DFT results

We ran LDA on CuHg₇ [Fmmm] and found that its density of states within about 0.2 eV of the Fermi energy is 0.314 states/eV per atom.

When ZrAlSiN [P6₃mc] is calculated with GGA-PBEsol, the density of states within about 0.2 eV of the Fermi energy is 0.573 states/eV per atom.

We ran GGA-PBEsol on Cu₂InSiS₄ [I4̄2m] (lattice fixed to that of AuCu₂SiS₄) and found that its density of states within about 0.2 eV of the Fermi energy is 0.239 states/eV per atom.

We ran r²SCAN on InPdNi₂ [P4/mmm] and found that its density of states within about 0.2 eV of the Fermi energy is 0.716 states/eV per atom, its spin polarization ratio near the Fermi energy is -66.98 % and its largest local magnetic moment (spin contribution) is 0.443 Bohr magnetons.

When CdSnSe₂ [Pmmn] (lattice fixed to that of SnZnSe₂) is calculated with LDA, the density of states within about 0.2 eV of the Fermi energy is 0.039 states/eV per atom.

When Ga₃InAsSb₃ [R3m] is calculated with optB88-vdW, the density of states within about 0.2 eV of the Fermi energy is 0.062 states/eV per atom.

When Nb3Pd2 [I4/mmm] is calculated with HSEsol, the density of states within about 0.2 eV of the Fermi energy is 0.595 states/eV per atom.

When Sc₂Se [P6₃/mmc] is calculated with WC, the density of states within about 0.2 eV of the Fermi energy is 1.787 states/eV per atom.

We ran GGA-PBEsol on Cu₄PtNb [F4̄3m] ((110) in-plane biaxial strain of +1.6%, no out-of-plane cell relaxation) and found that its density of states within about 0.2 eV of the Fermi energy is 0.611 states/eV per atom, its E(ε) − E(0) is 9.410 meV atom⁻¹ and its half-trace of the in-plane stress tensor (compression negative) is 7.099 GPa.

We ran rVV10 on ZrSe2 [P63mc] (on the lattice of TiSe2) and found that its density of states within about 0.2 eV of the Fermi energy is 0.241 states/eV per atom.

We ran r²SCAN on Ga₂Fe₂YC [P4/mmm] ((001) in-plane biaxial strain of -3%) and found that its density of states within about 0.2 eV of the Fermi energy is 0.488 states/eV per atom, its E(ε) − E(0) is 33.69 meV atom⁻¹ and its half-trace of the in-plane stress tensor (compression negative) is -13.95 GPa.

We ran r²SCAN on NbW₂ [Cmmm] and found that its density of states within about 0.2 eV of the Fermi energy is 0.417 states/eV per atom, its direction-averaged ωp is 7.269 eV and its ρ × λ (directional average) is 8.801 10⁻¹⁶ Ω m².

When PbGe3 [I-42d] (on the lattice of SnGe3) is calculated with r²SCAN, the density of states within about 0.2 eV of the Fermi energy is 0.031 states/eV per atom.

We ran r²SCAN+SOC on MnFeInGa [Pmmm] (-3% biaxial strain in the (010) plane) and found that its density of states within about 0.2 eV of the Fermi energy is 0.357 states/eV per atom, its largest local magnetic moment (spin contribution) is 3.536 Bohr magnetons and its maximum absolute site-resolved orbital moment m_orb is 0.045 Bohr magnetons.

When NbV₃ [P4/mmm] is calculated with WC, the density of states within about 0.2 eV of the Fermi energy is 1.755 states/eV per atom and the average electron speed at the Fermi level is 3.476 10⁵ m/s.

When Ir2Cu [I4/mmm] is calculated with GGA-PBEsol, the density of states within about 0.2 eV of the Fermi energy is 0.971 states/eV per atom, the average electron speed at the Fermi level is 3.788 10⁵ m/s, the GH is 136.3 GPa, the Young's modulus (Voigt–Reuss–Hill average) is 351.2 GPa, the elastic stiffness constant C11 is 521.8 GPa and the elastic stiffness constant C12 is 170.6 GPa.

When Al₂PdCuSc₂ [C2/m] is calculated with HISS, the density of states within about 0.2 eV of the Fermi energy is 0.410 states/eV per atom.

When AsTe [I4/mmm] is calculated with HSE, the density of states within about 0.2 eV of the Fermi energy is 0.266 states/eV per atom and the average electron speed at the Fermi level is 14.23 10⁵ m/s.

When platinum monogermanide [R3̄m] is calculated with TM, the density of states within about 0.2 eV of the Fermi energy is 0.339 states/eV per atom and the average electron speed at the Fermi level is 10.25 10⁵ m/s.

When Sn₂Au₂LaBa [P3̄m1] (+1.5% strain along [0001], no Poisson relaxation) is calculated with GGA-PBEsol, the density of states within about 0.2 eV of the Fermi energy is 0.467 states/eV per atom, the E(ε) − E(0) is 0.962 meV atom⁻¹ and the stress along the uniaxial loading direction (positive for tension) is 0.829 GPa.

We ran AM05 on Pd₂V [Immm] and found that its density of states within about 0.2 eV of the Fermi energy is 0.820 states/eV per atom and its average electron speed at the Fermi level is 4.040 10⁵ m/s.

We ran GGA-PBEsol on PbHgCuAgSe₄ [I4̄] and found that its density of states within about 0.2 eV of the Fermi energy is 0.286 states/eV per atom, its GH is 14.10 GPa, its Young's modulus (Voigt–Reuss–Hill average) is 38.97 GPa, its elastic stiffness constant C11 is 67.38 GPa, its elastic stiffness constant C12 is 50.94 GPa and its elastic stiffness constant C13 is 49.37 GPa.

When η-Sn₄Au [Ccce] (under uniaxial strain of +0.8% in the [100] direction) is calculated with GGA-PBEsol, the density of states within about 0.2 eV of the Fermi energy is 0.449 states/eV per atom, the E(ε) − E(0) is 0.212 meV atom⁻¹ and the stress along the uniaxial loading direction (positive for tension) is 0.377 GPa.

When L12 PdNi₃ is calculated with WC, the density of states within about 0.2 eV of the Fermi energy is 1.667 states/eV per atom, the spin polarization ratio near the Fermi energy is -79.77 % and the largest local magnetic moment (spin contribution) is 0.715 Bohr magnetons.